Calculated properties

r²SCAN on r²SCAN+rVV10 geometries predicts that a C atom (bonded to 2 H, C and Zn) of intact adsorbed ZnEt2 on uncovered (110) face of molybdenum (adsorbed at an areal density of 0.89/nm²) (remark: at best metastable, as a reacted form is lower) has a Bader charge of C (ground state) of -0.28 e, a Bader charge of C (with the core hole, counting its charge) of -1.16 e and an adsorbate's gain of Bader electrons with the core hole (which overstates the charge transfer) of 0.61.
HISS predicts that substitutional Sn on an Ga site with added H near the amorphous HfO2/amorphous InGaZnO4 interface (depth in a-InGaZnO4 = 6.2 Å, relative to interface 1) (remark: one site in one model; not checked against measurements) has a binding energy (positive if bound) relative to a free H atom (charge +1 before and after) of 1.46 eV, a binding energy (positive if bound) relative to a free H atom (Fermi level at the VBM of amorphous InGaZnO4) of 5.88 eV, a binding energy (positive if bound) relative to a free H atom (Fermi level at mid-gap of amorphous InGaZnO4) of 4.10 eV and a binding energy (positive if bound) relative to a free H atom (Fermi level at the CBM of amorphous InGaZnO4) of 2.33 eV.
transition-state theory on optB88-vdW//r²SCAN+rVV10 predicts that the reaction NH2* + aniline → NHPh* + NH3 on (001)-oriented monoclinic HfO2 with an aminated surface of 3.8 NH2 bridges and 3.8 OH bridges per nm² (1.06 nm² periodic slab, gas held at 10 Pa) (remark: r2SCAN+rVV10 missed its lab check on sticking probabilities; the slab has a lower form) has a log10 of the net rate per site in s⁻¹, ignoring competing reactions (150 °C) of 0.8, a log10 of the net rate per site in s⁻¹, ignoring competing reactions (250 °C) of 0.5, a log10 of the net rate per site in s⁻¹, ignoring competing reactions (350 °C) of 0.3 and a log10 of the net rate per site in s⁻¹, ignoring competing reactions (450 °C) of 0.2.
DFT-HSE06 gives As replacing O (As_O) in tetragonal ZrO2 a distance from the As atom to its nearest neighbour, Zr (charge -1) of 2.45 Å and a displacement of the As atom from the lattice site (charge -1) of 0.39 Å.
RPBE gives SiH3Cl adsorbed on bare Ir(111) (coverage 0.98 per nm², reacted: split into SiCl (on Ir) and 3 × H (on Ir), 3 Si-H bonds opened) (remark: the same calculation in r2SCAN+rVV10 missed its lab check) a reactive adsorption energy from the gas (negative if exothermic) of -2.53 eV.
rev-vdW-DF2 predicts that the reaction cyclo[CH(O)CH2CH2CHCHCH2CH2CH]* + O* → cyclo[CCH2CH2CH(O)CHCH2CH2CH]* + OH* on Rh(111) (remark: this method missed its lab check) has an activation barrier from the separately adsorbed reactants of 1.07 eV.
DD-PBE0 on HSE06 geometries predicts that a Si vacancy (V_Si) in beta-Si3N4 (charge 0, spin 1, about Cs symmetry, nucleus: N with 3 Si at 1.74 Å, 2.79 Å from the atom with the most spin, mean of 2 alike) has an isotropic ¹⁴N hyperfine coupling a of 2.12 MHz, an axial ¹⁴N hyperfine coupling b (A∥ = a + 2b) of 0.86 MHz, a quadrupole coupling eQVzz/h of ¹⁴N of -2.29 MHz and a net spin on the atom (in its Voronoi cell) of 0.028 electrons.
r²SCAN+rVV10 gives a surface Ti atom (bonded to H and 7 Si, and to Si of the adsorbate; 0.1 Å above the adsorbate-free surface's top heavy atom) beside intact adsorbed SiH4 on clean C54-TiSi2(001) slab (adsorbed at an areal density of 0.64/nm²) (remark: the thin slab distorts; the surface is metastable, as it has a lower form) a bond length Ti-H of 1.85 Å, a shortest bond length Ti-Si of 2.59 Å, a longest bond length Ti-Si of 2.95 Å and a bond length Ti-Si (to the adsorbate) of 2.65 Å.
HSE06 on r²SCAN geometries predicts that Be_In at the In core of the 90° Shockley partial dislocation in cubic InP [F-43m] (Burgers vector 1/6⟨112⟩, line along ⟨110⟩, glide plane (111), core structure: glide set, with the double-period reconstruction, one defect per 16.7 Å of line) (remark: not checked against measurements; includes the potential of a charged line, which depends on the cell) has a transition level above the bulk valence band (+1/-1, at the core) of 1.31 eV.
r²SCAN+rVV10 gives a surface Ni atom (bonded to 6 Al and 4 Ni, and to Zn of the adsorbate; 0.2 Å below the adsorbate-free surface's top heavy atom; one of 2 alike) beside reacted ZnMe2 (split into CH3Zn (on Al and Ni) and CH3 (on Al and Ni)) on clean NiAl(110) surface (adsorbed at an areal density of 1.08/nm²) (remark: other products may be lower) a shortest bond length Ni-Al of 2.40 Å, a longest bond length Ni-Al of 2.50 Å, a shortest bond length Ni-Ni of 2.79 Å, a longest bond length Ni-Ni of 2.87 Å and a bond length Ni-Zn (to the adsorbate) of 2.47 Å.
binary-encounter-Bethe (BEB) theory on Hartree-Fock orbitals with an ωB97M-V threshold predicts that gaseous W(NH2)3 (name: triamidotungsten) (remark: not checked against measurements; Hartree-Fock's electronic state may differ from DFT's) has a total electron-impact ionization cross section at 50 eV of 12.9 Å², a total electron-impact ionization cross section at 70 eV of 13.5 Å², a total electron-impact ionization cross section at 100 eV of 13.2 Å², a total electron-impact ionization cross section at 200 eV of 10.5 Å², a total electron-impact ionization cross section at 500 eV of 6.23 Å² and a total electron-impact ionization cross section at 1000 eV of 3.79 Å².
harmonic transition-state theory on rev-vdW-DF2 predicts that the reaction Mo((CH3)3CN)2(N(CH3)2)(NH2)* → Mo((CH3)3CN)2(HN(CH3)2)(NH)* on Mo/N-terminated β-Mo2N(001) (remark: this method missed its lab check on barriers) has a log10 of the forward rate constant in s⁻¹ (200 °C) of -5.9, a log10 of the forward rate constant in s⁻¹ (300 °C) of -2.4, a log10 of the forward rate constant in s⁻¹ (400 °C) of 0.1 and a log10 of the backward rate constant in s⁻¹ (300 °C) of 10.1.
DFT-PBEsol predicts that orthorhombic Mo2CoB2 [Immm] (remark: not checked against measurements) has a Fermi surface area summed over both spins of 28.9 Å⁻², a mean Fermi velocity of 3.77 ×10⁵ m/s and a density of states at the Fermi level of 0.532 states/(eV atom).
transition-state theory on r²SCAN+rVV10 gives bis(cyclopentadienyl)ruthenium adsorbed on a full inhibitor layer of butanethiol (bound by BuSH → C4H9S* + ½ H2; 5.7 per nm²), less one molecule per cell, on clean (0001) facet of Ru (A = 1.57 nm² per cell) (remark: not checked against measurements; with estimated vibrations) a Arrhenius activation energy of molecular desorption (250 °C) of 0.46 eV, a log10 of the prefactor of molecular desorption in s⁻¹ (250 °C) of 16.3, a log10 of the rate constant of molecular desorption in s⁻¹ (150 °C) of 10.8, a log10 of the rate constant of molecular desorption in s⁻¹ (250 °C) of 11.8 and a log10 of the rate constant of molecular desorption in s⁻¹ (350 °C) of 12.5.
RPBE//r²SCAN+rVV10 gives the reaction Ge (second layer) + Si (top layer) → Ge (top layer) + Si (second layer) (direct exchange between the top two layers; the two bonded atoms swap places directly, with no adatom or vacancy to help) on 2×1-reconstructed clean Si(001) (A = 2.36 nm² per surface cell) (remark: not checked against measurements; a bare dimer is flat rather than buckled in some state) an activation barrier of 1.39 eV and a reverse barrier of 1.58 eV.
PBE0-D3(BJ)/SMD//B3LYP-D4 gives Si–C bond cleavage in Si(OH)F2-CH2SiH3 (SiC or SiCO cluster model) via acid hydrolysis with H3O⁺ in water (3 additional explicit water molecules, 1 M etchant, associative mechanism) (remark: this method missed its lab check; probably too high, as the hydronium must stay beside the bond) a Gibbs energy of the reactant complex relative to the separated reactants (25 °C) of 28.0 kJ/mol, a Gibbs energy of the first transition state relative to the separated reactants (Si-O forms, 25 °C) of 61.3 kJ/mol, a Gibbs energy of the second transition state relative to the separated reactants (Si-C breaks and 3 H transfers, 25 °C) of 184.3 kJ/mol and a Gibbs energy of the product complex relative to the separated reactants (25 °C) of -29.9 kJ/mol.